First-principles data

Q: What does optB86b-vdW give for a bilayer of α-In2Se3 (fourfold side down) in AbBcA CbBaC stacking (sites lettered from the bottom, anions in capitals) (remark: not checked against measurements; rough, as the gap is nearly or fully closed; a layer's own planes slip at some shifts, so it may keep its form only by symmetry; sensitive to the choice of valence shells)?
A: The energy relative to AbBcA BaAcB stacking is -1.24 meV per unit cell and the interlayer spacing between the facing atomic planes is 2.970 Å.

Task: estimate the DFT (LDA) result for wurtzite GaN doped with 16.7% In on the cation sites ((0001) film, ε$_{xx}$ = ε$_{yy}$ = +3%, single SQS cell (Ga$_{40}$In$_{8}$N$_{48}$)) (remark: not checked against measurements).
Answer: static permittivity perpendicular to c (at fixed strain) 11.43 and static permittivity along c (at fixed strain) 11.96

Q: What does r2SCAN+rVV10 give for a surface C atom (bonded to 3 H, and to C of the adsorbate; 0.3 Å below the adsorbate-free surface's top heavy atom) beside reacted benzaldehyde (turned into C8H9O (with CH3 from the slab, on Si)) on α-cristobalite SiO2(101) with 2.4 OSiMe3 and 2.4 OH per nm² (coverage 0.61 per nm²) (remark: one of several forms of this termination; other products may be lower)?
A: The bond length C-H is 1.09 Å and the bond length C-C (to the adsorbate) is 1.53 Å.

Q: What does ωB97M-V/SMD//B3LYP-D4 give for neutral aqueous hydrolysis of Ge(SiH$_{3}$)$_{2}$(OH)–SiH$_{3}$ (a cluster mimicking SiGe) at the Ge–Si bond (in neat water with 3 additional explicit waters, direct route without adduct formation) (remark: this method missed its lab check)?
A: The Gibbs energy of the reactant complex relative to the separated reactants (25 °C) is 12.7 kJ/mol, the Gibbs energy of the transition state relative to the separated reactants (Ge-O forms, Ge-Si breaks and H transfer, 25 °C) is 164.1 kJ/mol and the Gibbs energy of the product complex relative to the separated reactants (25 °C) is 1.4 kJ/mol.